Simulation summary

Dy-doped wurtzite AlN with Dy on 16.7% of cation sites, stress-free, one quasi-random Al40Dy8N48 cell, single domain by HSE06 hybrid DFT (remark: not checked against measurements) → piezoelectric constant e33 1.72 C/m², piezoelectric constant e31 -0.71 C/m², piezoelectric constant e15 -0.37 C/m², thin-film piezoelectric stress constant e31,f (clamped) -1.40 C/m²
Gd-doped wurtzite GaN with Gd on 16.7% of cation sites, stress-free, one quasi-random Ga40Gd8N48 cell, single domain by DFT-LDA (remark: not checked against measurements) → piezoelectric constant e33 1.27 C/m², piezoelectric constant e31 -0.59 C/m², piezoelectric constant e15 -0.36 C/m², thin-film piezoelectric stress constant e31,f (clamped) -1.10 C/m²
polar Pca2₁ HfO2 containing Mg on 3.12% of cation sites together with compensating O-site vacancies on 1.56% of O sites, (111) film at +2% biaxial strain, one quasi-random Hf31MgO63 cell, single domain, axis 1 the long one and 3 along the polarization as counted from fluorite by DFT-LDA (remark: not checked against measurements) → piezoelectric constant e33 -1.17 C/m², piezoelectric constant e31 -1.56 C/m², piezoelectric constant e32 -1.39 C/m², piezoelectric constant e15 -0.23 C/m², piezoelectric constant e24 0.77 C/m²
wurtzite-structure GaN containing 16.7 at.% zinc and 16.7 at.% titanium relative to total cations, (0001) film at 0% biaxial strain, one quasi-random Ga32Zn8Ti8N48 cell, single domain by r2SCAN+rVV10 (remark: not checked against measurements) → piezoelectric constant e33 0.97 C/m², piezoelectric constant e31 -0.42 C/m², piezoelectric constant e15 -0.23 C/m², thin-film piezoelectric stress constant e31,f (clamped) -0.76 C/m²
polar Pca2₁ Hf0.5Zr0.5O2 containing Cr on 12.5% of cation sites together with compensating O-site vacancies on 3.12% of O sites, stress-free, one quasi-random Hf14Zr14Cr4O62 cell, single domain, axis 1 the long one and 3 along the polarization as counted from fluorite by DFT-LDA (remark: not checked against measurements) → piezoelectric constant e33 -2.05 C/m², piezoelectric constant e31 -0.92 C/m², piezoelectric constant e32 -1.29 C/m², piezoelectric constant e15 -0.02 C/m², piezoelectric constant e24 0.64 C/m²
wurtzite Zn0.67Mg0.33O:Sn with 2.08% cation-site substitution and 2.08% of cation sites vacant for charge compensation, stress-free, one quasi-random Zn30Mg16SnO48 cell, single domain by DFT-LDA (remark: not checked against measurements; linear only in small strains; functionals disagree widely) → piezoelectric constant e33 2.82 C/m²
wurtzite Al0.83Sc0.17N with Ga on 33.3% of the cation sites, stress-free, one quasi-random Al24Ga16Sc8N48 cell, single domain by DFT-LDA (remark: not checked against measurements) → piezoelectric constant e33 1.68 C/m², piezoelectric constant e31 -0.65 C/m², piezoelectric constant e15 -0.34 C/m², thin-film piezoelectric stress constant e31,f (clamped) -1.35 C/m²
wurtzite GaN with B on 16.7% of the cation sites, (0001) film at +1% biaxial strain, one quasi-random Ga40B8N48 cell, single domain by r2SCAN meta-GGA (remark: not checked against measurements; linear only in small strains; functionals disagree widely) → piezoelectric constant e33 0.01 C/m²